* SnGe3Se2Te2 (R3m, No. 160), under uniaxial strain of -1.5% in the [1-100] direction: rev-vdW-DF2 (remark: doubtful: the gap is so narrow that the bands may be inverted) hole effective mass (harmonic mean over directions) 0.186 m0
* Pb5Sr3O8 (I4mm, No. 107): HSE (remark: doubtful) hole effective mass (harmonic mean over directions) 1.813 m0
* Sr2AlNbO6 (C2/m): r²SCAN (remark: doubtful) hole effective mass (harmonic mean over directions) 1.289 m0
* SiSn (I-4, No. 82): r²SCAN hole effective mass (harmonic mean over directions) 0.127 m0, Voigt–Reuss–Hill shear modulus 42.50 GPa, isotropic Young's modulus in the Voigt–Reuss–Hill (VRH) scheme 104.5 GPa, elastic constant C11 112.9 GPa, elastic constant C12 36.19 GPa
* indium monosulfide (Pnnm, No. 58), +1.5% uniaxial deformation along [001], cell otherwise fixed: GGA-PBEsol (remark: doubtful: it relaxed to a cell whose proportions differ from the given one's by over 8%) hole effective mass (harmonic mean over directions) 0.327 m0, strain energy 0.833 meV per atom, σ (uniaxial, tension positive) 1.171 GPa
* SrLa2S2F4 (I4/mmm): r²SCAN hole effective mass (harmonic mean over directions) 0.665 m0, Voigt–Reuss–Hill shear modulus 47.65 GPa, isotropic Young's modulus in the Voigt–Reuss–Hill (VRH) scheme 122.0 GPa, elastic constant C11 159.4 GPa, elastic constant C12 55.74 GPa
* γ-magnesium hydride, under uniaxial strain of -1.6% in the [010] direction: TM hole effective mass (harmonic mean over directions) 1.129 m0, strain energy 0.675 meV per atom, σ (uniaxial, tension positive) -1.393 GPa
* HfCa3Sr3O8 (C2/m, No. 12): r²SCAN (remark: doubtful) hole effective mass (harmonic mean over directions) 1.212 m0
* C10H10O4Te2 (P-1, No. 2): r2SCAN+D3(BJ) hole effective mass (harmonic mean over directions) 1.199 m0
* CaCu2S2 (P-3m1): r²SCAN hole effective mass (harmonic mean over directions) 0.480 m0
* C17H10N5O8Te4 (P-1, No. 2): rVV10 hole effective mass (harmonic mean over directions) 0.981 m0
* C4H9NO4Se (Pc, No. 7): rVV10 hole effective mass (harmonic mean over directions) 2.252 m0
* GaZnF5 (Immm, No. 71), under uniaxial strain of -1.5% in the [100] direction: r²SCAN hole effective mass (harmonic mean over directions) 1.807 m0, σ (uniaxial, tension positive) -3.609 GPa
* MgSnPb3Te5 (R3m, No. 160), -3% uniaxial deformation along [11-20], cell otherwise fixed: DFT-LDA hole effective mass (harmonic mean over directions) 0.115 m0
* perovskite potassium tantalate, +1% (110) biaxial strain: GLLB-SC (remark: doubtful) hole effective mass (harmonic mean over directions) 1.544 m0
* Ag3AuC4N4S4 (P1): GGA-PBEsol hole effective mass (harmonic mean over directions) 0.941 m0